crystal, symmetry, case, theory, remark, result
cubic rhodium aluminide, "Pm-3m, No. 221", "suspended (110)-oriented film, 1.47 nm in thickness,, at 300 K, for charge transport in the [1-10] direction in a slab of 7 atomic planes", RPBE on rescaled r2SCAN geometries, not checked against measurements, ballistic conductance per unit width 6.68 G₀/nm; area-specific ballistic conductance G_bal/A 0.347 ×10¹⁵ S/m²; ballistic conductance per area normalized to the bulk value 0.826; conductivity relative to bulk at the same constant relaxation time 0.777
monoclinic Ni5Ge3, "C2/c, No. 15", "DFT structure at the r2SCAN level, a axis longest and c shortest", r2SCAN + Boltzmann transport with a constant mean free path, "this method missed its lab check; the bands' parts of the mean Hall coefficient nearly cancel, so unequal scattering could change even its sign", "apparent carrier concentration from the magnitude of the mean Hall coefficient at 295 K 12.8 ×10²² cm⁻³; μ_Hall/ℓ (T = 295 K, MFP ℓ in nm) 0.352 cm² V⁻¹ s⁻¹"
monoclinic zirconium(IV) oxide, "P21/c, No. 14", "F_O-N_O, charge state 0, at two O sites coordinated by 3 Zr at 2.05–2.16 Å and 4 Zr at 2.15–2.27 Å, respectively", r²SCAN, -, "⟨q_Bader⟩ over 3 O atoms at 3.1 Å from the defect centre -1.30 e; Zr Bader charge (one atom, 3.1 Å from the defect center) 2.62 e; O Bader charge (one atom, 3.3 Å from the defect center) -1.35 e; Zr Bader charge (one atom, 3.3 Å from the defect center) 2.66 e; O Bader charge (one atom, 3.9 Å from the defect center) -1.35 e; O Bader charge (one atom, 4.0 Å from the defect center) -1.36 e"
bare Ru(0001) surface, -, "reaction Hf(NMe2)4 → Hf(NMe2)3* + NMe2* (Hf(NMe2)4 = tetrakis(dimethylamido)hafnium) at a full inhibitor layer of hexanethiol (bound by HexSH → C6H13S* + ½ H2; 5.7 per nm²), cell footprint 1.57 nm²", r2SCAN+rVV10, "not checked against measurements; from a constrained structure, not a true saddle; the inhibitors move aside, over an unknown barrier", "saddle-point energy relative to the isolated reactants 7.72 eV; activation barrier relative to the adsorbed state 8.21 eV; ΔE‡ shift of the TS level by the inhibitor (inhibited − uninhibited, best site on each) 10.91 eV"
gaseous toluene⁺, -, "doublet, cation of: toluene", ωB97X-D3(BJ), -, shortest C–H bond distance 1.093 Å; r_max(C–H) 1.111 Å; shortest C–C bond length 1.369 Å; longest bond distance R(C–C) 1.478 Å
free-standing β-Ga2O3 (100) slab (C2/m phase) with 6 cation layers, -, "Miller indices refer to a 12.2 × 3.0 × 5.8 Å cell, 2×1 supercell, clean surfaces", r2SCAN+rVV10, not checked against measurements, "interlayer separation Δz between cation planes 1 and 2 (plane 1 at the surface, two-face average) 2.967 Å; interlayer separation Δz between cation planes 2 and 3 (plane 1 at the surface, two-face average) 2.942 Å; interlayer separation Δz between cation planes 3 and 4 (plane 1 at the surface, two-face average) 2.969 Å"
L12 AgPt3, -, -, r²SCAN, not checked against measurements, "total Fermi surface area, summed over both spins 43.8 Å⁻²; Fermi velocity averaged over the Fermi surface 6.13 ×10⁵ m/s; density of states at the Fermi level 0.867 states/(eV atom)"
"vdW trilayer of WSe2 (AbA, bottom), MoSe2 (CaC, middle) and WSe2 (AcA, top)", -, "registry given bottom first, anions in caps, strained to a shared lattice constant a", HSE06-D3(BJ) on r2SCAN+rVV10 geometries, not checked against measurements, "Δφ (electrostatic potential in vacuum, above minus below) 45.5 mV; out-of-plane polarization P_2D (positive upward) 0.403 pC/m"
a-InGaZnO4 at a low density of 5.53 g/cm³, -, "O atom (bonded to 1 In and 2 Ga; 2.97 Å from the defect) at an O vacancy holding one H (charge +1; as H on metal; the missing O was bonded to 1 In and 2 Ga; nearest metals Ga at 1.7 Å, In at 2.2 Å, Ga at 2.5 Å, Zn at 3.0 Å and Ga at 3.5 Å)", r²SCAN, such values missed their lab check; a learned potential made the glass, ¹⁷O quadrupolar coupling constant C_Q 3.80 MHz; quadrupole asymmetry parameter η 0.65
gaseous Nb(NtBu)Cl3, -, name: (tert-butylimido)trichloroniobium, ωB97X-D3(BJ), -, Hirshfeld charge q(Nb) 0.72 e; Hirshfeld charge q(NtBu) -0.12 e; q_Hirshfeld per Cl atom -0.20 e
a-InGaZnO (In:Ga:Zn = 4:2:3), -, "O atom (bonded to 2 In, 1 Ga and 1 Zn; 2.78 Å from the defect) at interstitial H (charge -1; as a hydroxyl; nearest metals Zn at 2.5 Å, In at 2.7 Å, In at 2.7 Å, In at 2.9 Å and Ga at 3.1 Å)", r²SCAN, "such values missed their lab check; a learned potential made the glass; it may ionize in a larger cell; metals trap two of the electrons, and in HSE06 such forms are almost never as stable as charge +1", ¹⁷O quadrupolar coupling constant C_Q -3.05 MHz; quadrupole asymmetry parameter η 0.66
cubic gold dialuminide, "Fm-3m, No. 225", "N_i defect, most stable configuration, N chemical potential from NH3 (reactant) and H2 (product)", RPBE on rescaled r2SCAN geometries, not checked against measurements, solution energy E_sol excluding zero-point energy 2.52 eV; dissolution energy with r2SCAN zero-point correction 2.10 eV
3C-SiC, F-43m, "Bi on C's site, charge +1, no free-carrier scattering, 1e20 defects/cm³", HSE06 (partly with r2SCAN force constants) + T-matrix and Boltzmann transport, the same calculation in r2SCAN missed its lab check on dopants that give free carriers, mean inverse phonon lifetime at 2 THz from the defect mass difference alone 5.7 ns⁻¹; mean inverse phonon lifetime at 3 THz from the defect mass difference alone 90 ns⁻¹; mean inverse phonon lifetime at 4 THz from the defect mass difference alone 930 ns⁻¹; mean inverse phonon lifetime at 6 THz from the defect mass difference alone 120 ns⁻¹; mean inverse phonon lifetime at 8 THz from the defect mass difference alone 64 ns⁻¹; mean inverse phonon lifetime at 12 THz from the defect mass difference alone 79 ns⁻¹
thermal ALD of IrSi on Si-terminated IrSi(011) (b < a < c setting) using Ir(CH2CHCH2)(CO)3 followed by Si3H8, -, "doses: 10 Pa for 2 s then 100 Pa for 10 s, with 5 s purges", a mean-field microkinetic model on optB88-vdW//rev-vdW-DF2 (worse than guessing on published processes), "this model missed its lab check; growth from the precursor alone may be false; the model has no sink for the precursor's carbon, so any that stays limits growth; self-limited growth, off the film's composition, with solid SiC favoured", net number of Ir atoms deposited per unit area per cycle at 200 °C 0.32 atoms/nm²; net number of Si atoms deposited per unit area per cycle at 200 °C 0.54 atoms/nm²
AlEt3 adsorbed on bare InP(110), -, "molecular adsorption, coverage 0.68 nm⁻²", r2SCAN+rVV10, "this method missed its lab check; counts from the monomer, though the vapour can be largely dimers", "adsorption energy, defined as E(adsorbate/surface) − E(surface) − E(free adsorbate) -1.74 eV"
gas-phase DEA reaction Si(O)H2 + e⁻ → SiH2 + O⁻, -, -, PBE0-D3(BJ)//ωB97X-D3(BJ), not checked against measurements, 0 K thermochemical limit for the reaction 4.78 eV
protolytic cleavage of a ligand from NbCl5 by (CH3)2NNH2 yielding Nb(CH3N(CH3)NH)Cl4 and HCl in the gas phase, -, -, PBE0-D3(BJ)//ωB97X-D3(BJ), the same calculation in ωB97M-V missed its lab check on activation energies, enthalpy barrier at 298 K with respect to the free reactants on the singlet potential energy surface -23.8 kJ mol⁻¹
Si0.5Ge0.5(100)-(2×1):H (one H per dimer atom), -, "etch step (*Si)SiF3 + HF(g) → *SiH + SiF4(g) (HF breaking the last Si-Si back bond; once the site has reacted with 2 HF), site: Si, initial bonds (Å): F 1.58, F 1.59, F 1.59, Si 2.33, bond broken: 2.33 Å, cell area: 1.22 nm²", RPBE//r2SCAN+rVV10, not checked against measurements; may include the relief of strain in an etched pit; one random arrangement of the alloy, overall reaction energy (isolated reactants to isolated products) -1.73 eV; ΔE (separated reactants → adsorbed products) -1.55 eV; desorption energy of the gas-phase product -0.17 eV
transition state for diffusion of H into the stepped Mo(321) surface, -, "between the most stable absorbed states of H at depths ≤ 2.15 Å and 2.15–4.3 Å, at 1.8 atoms/nm²", rev-vdW-DF2, -, wavenumber ν̃ of the lower of two localised H modes across the path in a static lattice 1279 cm⁻¹; upper transverse-mode frequency of hydrogen in the rigid-lattice approximation 1992 cm⁻¹
amorphous WO3 with 4.1 OH per nm² (a model of tungsten's native oxide), -, "reaction O-H* + Hf(NMe2)4 → O-Hf(NMe2)3* + HNMe2 (Hf(NMe2)4 = tetrakis(dimethylamido)hafnium) at a full inhibitor layer of trimethoxy(propyl)silane (bound by Si(nPr)(OMe)3 + H* → SiC5H13O2* + CH4O; 2.0 per nm²), less one molecule per cell,, 1.46 nm² cell, gas at 10 Pa", transition-state theory on rev-vdW-DF2//r2SCAN+rVV10, "not checked against measurements; from a constrained structure, not a true saddle; one patch of a glass that a learned potential made; with estimated vibrations", "base-10 logarithm of the per-site net rate in s⁻¹ at 150 °C, assuming no competing reactions -1.3; base-10 logarithm of the per-site net rate in s⁻¹ at 250 °C, assuming no competing reactions -2.1; base-10 logarithm of the per-site net rate in s⁻¹ at 350 °C, assuming no competing reactions -2.6"
amorphous In-Ga-Zn oxide (In:Ga:Zn = 1:1:2), -, "Zn atom (bonded to 4 O; 3.94 Å from the defect) at interstitial H (charge -1; as a hydroxyl; nearest metals Ga at 2.5 Å, Zn at 2.8 Å, In at 2.9 Å, Ga at 3.0 Å and Zn at 3.3 Å)", r²SCAN, "such values missed their lab check; a learned potential made the glass; metals trap two of the electrons, and in HSE06 such forms are almost never as stable as charge +1; includes a lasting rearrangement of the glass", ⁶⁷Zn quadrupole coupling C_Q (eQV_zz/h) -29.0 MHz; quadrupole asymmetry parameter η 0.66
"H_i defect in amorphous In-Ga-Zn oxide, cation ratio In:Ga:Zn = 2:1:2", -, averaged over sites, HSE06, "a learned potential made the glass; not checked against measurements; leaves out levels buried in the valence band, so may be too shallow; some of its traps are shallow in r2SCAN, and may ionise in a larger cell", "filled Kohn-Sham defect level relative to the conduction band minimum (charge -1, as a hydroxyl beside two trapped electrons) -0.69 eV"
polar orthorhombic (Pca21) ZrO2 with Sr on 6.25% of the cation sites and Mo on 6.25% of the cation sites, -, "stress-free, one quasi-random Zr28Sr2Mo2O64 cell", PBEsol, "not checked against measurements; uncertain, as one strain is very soft", bulk modulus K (VRH) 172 GPa; G_H 87 GPa
"SiH3(NMe2) adsorbed on Ge(100)-(2×1), with one Cl on each dimer atom", -, "coverage 0.78 per nm², reacted: split into SiC2H8NCl (with Cl from the surface, unbound) and H (on Ge), 1 Si-H bond opened", r2SCAN+rVV10, not checked against measurements; other products may be lower, energy change on reactive adsorption of the gas-phase molecule (negative if exothermic) -0.90 eV